Computed values

## NaLi6Sc in No. 166, Zn_Li center (next to 4 Li, 1 Na and 3 Sc), substituted fraction x = 1/24
optB86b-vdW results
remark: doubtful: it includes the strain energy of another functional's geometry
ΔE_sub: -0.9 eV